r²SCAN run on amorphous InGaZnO4 (a-InGaZnO4), 13 O atoms (those within 4 Å of the defect) at an O vacancy (charge 0; the missing O was bonded to 1 In, 1 Ga and 2 Zn; nearest metals Ga at 1.7 Å, Zn at 1.8 Å, Zn at 2.3 Å, In at 2.4 Å and Zn at 3.2 Å) (remark: not checked against measurements; a learned potential made the glass) finished: average O 1s XPS binding-energy shift (initial-state approximation, referenced to the same atoms without the defect) = -0.08 eV